First-principles data

| Crystal | System | Method | Remark | Result |
|---|---|---|---|---|
| homogeneous gas-phase protolytic reaction between HfCl<sub>4</sub> and N<sub>2</sub>H<sub>4</sub> producing Hf(NH<sub>2</sub>NH)Cl<sub>3</sub> and HCl | - | ωB97M-V//ωB97X-D3(BJ) | this method missed its lab check on transition metals' reaction enthalpies | enthalpy of reaction at 298 K 17.1 kJ/mol; ΔG of reaction at 100 °C and 1 bar 19.8 kJ/mol; ΔG of reaction at 200 °C and 1 bar 20.2 kJ/mol; ΔG of reaction at 300 °C and 1 bar 20.4 kJ/mol; ΔG of reaction at 400 °C and 1 bar 20.5 kJ/mol |
| AlN(0001) with every outermost Al atom capped, 75% by NH<sub>2</sub> and 25% by NH<sub>3</sub> | reaction N-H* + Hf(NO3)4 → N-Hf(NO3)3* + HNO3, in-plane cell area 1.00 nm², pressure of the gas 10 Pa | transition-state theory on HSE06-D3(BJ)//r²SCAN+rVV10 | r2SCAN+rVV10 missed its lab check on sticking probabilities; a higher saddle may lie on the way; an upper limit; the polar slab has an unscreened field | log10 of the reactive uptake coefficient at 250 °C -18.8 |